Simulation summary

* Y3Cu2 [Cmmm, #65], (010) slab, terminated by half a layer of Y over Y and Cu: DFT (r2SCAN) electron work function 2.89 eV
* MgCuP [Pnma, #62], P self-interstitial: r²SCAN with HSE06 band edges charge-state transition level (0/-1) referenced to the VBM 0.01 eV, charge-state transition level (0/-1) under the CBM 0.48 eV
* Rb2SrThS4 [P2/m], F on S's site, site 2m at 0.26 0 0.7: r²SCAN+rVV10 with HSE06 band edges (remark: further charges may be stable) no. of unpaired e⁻ (charge +1) 0.00, no. of unpaired e⁻ (charge 0) 1
* CuGaTeS [Cc, #9], N-for-S substitution: DD-RSH-CAM charge-state transition level (0/-1) referenced to the VBM 0.59 eV, charge-state transition level (0/-1) under the CBM 1.41 eV
* InGaAlSb3 [Imm2, #44], (001) slab, terminated by half a layer of In over Sb and Al, from the bulk band edges: r²SCAN+rVV10 valence band maximum below the vacuum level 4.40 eV
* alpha-Cr2O3, (0001) slab, terminated by Cr over 3 O, from the bulk band edges: hybrid DFT (HSE06) valence band maximum below the vacuum level 5.78 eV
* CsNbB2O6 [Pmn21, #31], Cs vacancy, in the growth that favours it most: r²SCAN with HSE06 band edges (remark: further charges may be stable) defect formation energy at the valence band maximum (q = 0) 2.12 eV, defect formation energy at the valence band maximum (q = -1) 3.34 eV
* Ca3Pt4Si4 [Immm, #71], (100) slab, terminated by Ca3Pt4Si4 over Ca3Pt4Si4: DFT (r2SCAN) isotropic part of the surface stress tensor (positive for tension) 1.1 N/m
* Na4AgF5 [Immm, #71], S-for-F substitution, site 2d at 0.5 0 0.5: r²SCAN with HSE06 band edges (remark: further charges may be stable) E_ZPL (electron capture, initial charge 0) 1.72 eV, relaxation energy for electron capture in charge state 0 1.05 eV, mean phonon energy of the q → q − 1 electron-capture transition with q = 0 36 meV, lower bound on the electron–phonon coupling strength (Huang–Rhys S) for electron capture at defect charge 0 28.9, classical barrier height E_b for radiationless electron capture at defect charge 0 0.11 eV, emission peak energy for radiative electron capture in charge state 0 0.67 eV
* Hf6CO [P-31c, #163], dilute Ir solute: DFT (r2SCAN) (remark: it replaces O; with a chemical potential of -5.67 eV for the replaced atom) solution enthalpy referenced to the pure solute element 0.55 eV
* orthorhombic SrNbO3, (001) slab, terminated by 2 O over O: DFT (r2SCAN) vertical relaxation of surface oxygen (negative towards the centre of the slab) -0.32 angstrom
* K3Ta2S11 [C2/c, #15], (100) slab, terminated by K over S and S, from the bulk band edges: r²SCAN+rVV10 EA 2.80 eV
* Ti8C4O3 [C2/m, #12], (001) slab, terminated by Ti4C3O over Ti4CO2 and, on the other side, terminated by Ti4CO2 over Ti4C3O: DFT (r2SCAN) surface energy averaged over both terminations 1.75 J m⁻², mean tensile surface stress τ (in-plane average) 3.6 N/m
* Mg3HgS4 [P-43m, #215], S vacancy: r²SCAN with HSE06 band edges (remark: further charges may be stable) charge-state transition level (+2/0) referenced to the VBM 1.46 eV, charge-state transition level (+2/0) under the CBM 1.52 eV
* B1 PbS, Li-for-Pb substitution, in the growth that favours it most: r²SCAN+rVV10 with HSE06 band edges energy of defect formation with the Fermi level at the gap centre -0.07 eV
* stoiberite (Cu5V2O10), (10-1) slab, terminated by O over O, O, Cu, CuO and O, from the bulk band edges: DFT (r2SCAN) EA 5.92 eV